reduced-density amorphous InGaZnO₄ (ρ = 4.75 g cm⁻³), In atom (bonded to 5 O; to 6 O without the defect; 2.17 Å from the defect) at an O vacancy (charge +2; the missing O was bonded to 2 In, 1 Ga and 1 Zn; nearest metals Ga at 2.1 Å, In at 2.2 Å, In at 2.7 Å, Zn at 2.9 Å and Ga at 3.1 Å)
functional: r²SCAN
remark: such values missed their lab check, which had only other elements; a learned potential made the glass; includes a lasting rearrangement of the glass
C_Q (e²qQ/h) of ¹¹⁵In: 385 MHz
EFG asymmetry parameter η: 0.31